First-principles data

We ran PBE0-D3(BJ)//ωB97X-D3(BJ) on the dissociation of gaseous Si(NC4H8) into Si and NC4H8 (ligand: pyrrolidino) (remark: not checked against measurements) and found that its bond dissociation energy at 0 K is 3.80 eV.
We ran HISS on an O vacancy with added H and F near the interface of amorphous SiO2 on amorphous InGaZnO4 (model 2) (1.7 Å into the amorphous SiO2 from interface 1) (remark: one site in one model; includes a wider rearrangement of the stack; the defect moves or rebonds away from this site; not checked against measurements) and found that its passivation reaction energy (negative if exothermic) exchanging atoms with H2 molecules and F2 molecules (Fermi level at mid-gap of amorphous InGaZnO4) is -5.15 eV and its passivation reaction energy (negative if exothermic) from HF (Fermi level at mid-gap of amorphous InGaZnO4) is -2.11 eV.